{"formula": "amorphous InGaZnO4 (cooled at 270 K/ps)", "case": "Zn atom (bonded to 4 O; 2.83 Å from the defect) at interstitial H (charge +1; as a hydroxyl; nearest metals Zn at 2.3 Å, In at 2.5 Å, Zn at 2.8 Å, In at 2.9 Å and Zn at 3.1 Å)", "xc": "HSE06 on r2SCAN geometries", "remark": "such values missed their lab check; a learned potential made the glass", "⁶⁷Zn quadrupolar coupling constant C_Q [MHz]": 26.8}
{"formula": "methylated amorphous SiO2 (a model of SiOCH), with 2.8 Si-CH3 and 1.4 OH per nm²", "case": "reaction O-H* + SiCl4 → O-SiCl3* + HCl, 1.45 nm² cell", "xc": "rev-vdW-DF2//r2SCAN+rVV10", "remark": "r2SCAN+rVV10 missed its lab check on barriers; one patch of a glass that a learned potential made; the slab may have a lower form", "activation barrier from the adsorbed state [eV]": 1.01, "transition-state energy relative to the separated reactants [eV]": 0.58}
{"formula": "baddeleyite-type HfO2", "case": "selenium on the oxygen site, O site with 4 Hf ligands, mean bond length 2.20 Å, net spin moment 0 μB when the charge is +4 and 1 μB when it is +3, metastable geometry at charge +3", "xc": "DD-r2SCAN", "remark": "it has rearranged away from the named sites; one charge is never the lowest (negative U); an unsure charge correction; the host also self-traps holes; such values missed their lab check", "PL band width W(0 K) for hole capture by the +3 state [eV]": 0.58}